DFT results

crystal; symmetry; method; result
TiAsSe; Immm, no. 71; DFT-r2SCAN; "occupation n_4p per Se atom 4.5; mean energy of the filled selenium 4p states measured from the Fermi level -3.26 eV"
NiTeO4; P2/m, no. 10; r2SCAN+U+rVV10; "occupation n_3d per Ni atom 8.2; Ni 3d-band center vs. VBM (occupied states) -2.69 eV; occupation n_5s per Te atom 0.8; Te 5s-band center vs. VBM (occupied states) -10.37 eV; occupation n_5p per Te atom 1.3; Te 5p-band center vs. VBM (occupied states) -6.27 eV"
Lu2Mn2O7 (lutetium manganese oxide); Fd-3m, no. 227; r2SCAN+U; "occupation n_5d per Lu atom 1.1; Lu 5d-band center vs. VBM (occupied states) -3.20 eV; occupation n_4f per Lu atom 14; Lu 4f-band center vs. VBM (occupied states) -1.94 eV; occupation n_3d per Mn atom 4.7; Mn 3d-band center vs. VBM (occupied states) -3.75 eV"
C28H26N4O4; P-1, no. 2; r2SCAN+rVV10; "occupation n_2p per N atom 3.5; N 2p-band center vs. VBM (occupied states) -3.90 eV"
C12H8ClNO5S; P-1, no. 2; r2SCAN+rVV10; "occupation n_2p per N atom 1.8; N 2p-band center vs. VBM (occupied states) -7.81 eV; occupation n_3p per S atom 1.5; S 3p-band center vs. VBM (occupied states) -7.48 eV; occupation n_3p per Cl atom 5.1; Cl 3p-band center vs. VBM (occupied states) -2.98 eV"
CaAu4Ge2 (calcium gold germanide); C2/m, no. 12; DFT-r2SCAN; "occupation n_5d per Au atom 9.7; mean energy of the filled gold 5d states measured from the Fermi level -4.67 eV; occupation n_4s per Ge atom 1.5; mean energy of the filled germanium 4s states measured from the Fermi level -9.12 eV; occupation n_4p per Ge atom 3.2; mean energy of the filled germanium 4p states measured from the Fermi level -3.69 eV"
Y2CrTcSi2C; Cm; DFT-r2SCAN; "occupation n_4d per Y atom 2.1; occupation n_3d per Cr atom 5.1; mean energy of the filled chromium 3d states measured from the Fermi level -2.09 eV; occupation n_4d per Tc atom 6.2; mean energy of the filled technetium 4d states measured from the Fermi level -2.73 eV; occupation n_3p per Si atom 3.0"
intermetallic LaCuAu2; C2/c, no. 15; DFT-r2SCAN; "occupation n_5d per Au atom 9.6; mean energy of the filled gold 5d states measured from the Fermi level -4.74 eV"
CrSi2-type WAl2; -; DFT-r2SCAN; "occupation n_5d per W atom 5.3; mean energy of the filled tungsten 5d states measured from the Fermi level -1.88 eV; occupation n_3p per Al atom 2.2; mean energy of the filled aluminum 3p states measured from the Fermi level -3.38 eV"
Tl6SeI4 (thallium selenoiodide); P4/mnc, no. 128; r2SCAN+rVV10; "occupation n_6s per Tl atom 1.9; Tl 6s-band center vs. VBM (occupied states) -4.52 eV; occupation n_6p per Tl atom 1.0; occupation n_4p per Se atom 4.5; Se 4p-band center vs. VBM (occupied states) -1.51 eV; occupation n_5p per I atom 5.2"
Y5SeS5; C2/m, no. 12; DFT-r2SCAN; "occupation n_4d per Y atom 2.0; occupation n_4p per Se atom 4.5; mean energy of the filled selenium 4p states measured from the Fermi level -5.41 eV; occupation n_3p per S atom 4.7; mean energy of the filled sulfur 3p states measured from the Fermi level -4.69 eV"
KCrP4O12; C2/m, no. 12; r2SCAN+U; "occupation n_2p per O atom 4.9; O 2p-band center vs. VBM (occupied states) -3.71 eV"